First-principles data

DD-RSH-CAM with spin-orbit coupling predicts that BaSrCaH4Cl2 in #107 has a theoretical bandgap difference (lowest direct − fundamental, DD-RSH-CAM) of 0.58 eV.
DD-RSH-CAM with spin-orbit coupling gives Tl3BiI6 in P21/c a theoretical bandgap difference (lowest direct − fundamental, DD-RSH-CAM) of 0.03 eV.
DD-RSH-CAM with spin-orbit coupling predicts that CdSiSb2 in I-42d has a theoretical bandgap difference (lowest direct − fundamental, DD-RSH-CAM) of 0.00 eV.
DD-RSH-CAM gives Si2P2H7 in #2 a theoretical bandgap difference (lowest direct − fundamental, DD-RSH-CAM) of 0.41 eV.